First-principles data

* wurtzite GaN (P63mc), Pt interstitial (Pt_i), charge +3, spin 1/2, about C1 symmetry, nucleus: Ga with 4 N at 1.93 to 1.98 Å, 4.32 Å from the atom with the most spin: PBEsol on HSE06 geometries (remark: this charge is never the stable one) quadrupole coupling eQVzz/h of ⁶⁹Ga 21.5 MHz, net spin on the atom (in its Voronoi cell) 0.029 electrons